Computed values

We ran CCSD(T)//ωB97X-D3(BJ) on the dissociative (e,2e) reaction of gas-phase CoH2Cl leading to neutral CoH2 and the Cl⁺ ion (remark: not checked against measurements; a large triples correction; a ground state's spin is unsure; a species has a lower, rearranged form) and found that its Eth (thermochemical, 0 K) is 15.51 eV.

We ran r²SCAN-D4//ωB97X-D3(BJ) on fragmentation of a free NbI molecule into Nb⁺ + I⁻ by inelastic electron scattering (remark: not checked against measurements; an atom's spin-orbit lowering may be too small) and found that its Eth (thermochemical, 0 K) is 7.24 eV.

We ran CCSD(T)//ωB97X-D3(BJ) on the gas-phase electron-impact dissociative ionization e + GeH2Cl → GeHCl⁺ + H + 2e (remark: not checked against measurements) and found that its Eth (thermochemical, 0 K) is 11.34 eV.

We ran B2GP-PLYP-D3(BJ)//ωB97X-D3(BJ) on the electron-induced dipolar dissociation of gaseous CF3CH2I into H⁻ and CF3CHI⁺ (parent molecule: 1,1,1-trifluoro-2-iodoethane) (remark: not checked against measurements) and found that its Eth (thermochemical, 0 K) is 12.49 eV.

We ran r²SCAN-D4//ωB97X-D3(BJ) on the electron-induced dipolar dissociation of gaseous GeF(NH2)3 into F⁻ and Ge(NH2)3⁺ (remark: not checked against measurements) and found that its Eth (thermochemical, 0 K) is 8.38 eV.

We ran ωB97M-V//ωB97X-D3(BJ) on the gas-phase dissociative electron attachment e⁻ + Mo(MeCp)(CO)2(NO) → Mo(CO)2(NO)⁻ + MeCp (remark: not checked against measurements) and found that its Eth (thermochemical, 0 K) is 3.52 eV.

When the gas-phase dissociative electron attachment e⁻ + ZrCl3(Me-amd) → ZrCl3⁻ + Me-amd (Me-amd: N,N'-dimethylacetamidinato) is calculated with B2GP-PLYP-D3(BJ)//ωB97X-D3(BJ) (remark: not checked against measurements; a ground state's spin is unsure; spin-contaminated), the Eth (thermochemical, 0 K) is 3.71 eV.

We ran ωB97M-V//ωB97X-D3(BJ) on the gas-phase dissociative ionization e⁻ + SiCl(OMe) → Si(OMe) + Cl⁺ + 2 e⁻ (remark: not checked against measurements) and found that its Eth (thermochemical, 0 K) is 17.74 eV.

We ran CCSD(T)//ωB97X-D3(BJ) on dissociative electron capture by gaseous POBr to give PO + Br⁻ (remark: not checked against measurements) and found that its Eth (thermochemical, 0 K) is -0.25 eV.

We ran r²SCAN-D4//ωB97X-D3(BJ) on the electron-attachment-induced fragmentation of vapor-phase BH2Br into BH2⁻ and neutral Br (remark: not checked against measurements; a ground state's spin is unsure) and found that its Eth (thermochemical, 0 K) is 4.01 eV.

When the dissociative (e,2e) reaction of gas-phase AlH2Cl leading to neutral AlHCl and the H⁺ ion is calculated with r²SCAN-D4//ωB97X-D3(BJ) (remark: not checked against measurements), the Eth (thermochemical, 0 K) is 16.98 eV.

When the electron-attachment-induced fragmentation of vapor-phase GeH2I into GeHI⁻ and neutral H is calculated with B2GP-PLYP-D3(BJ)//ωB97X-D3(BJ) (remark: not checked against measurements), the Eth (thermochemical, 0 K) is 0.40 eV.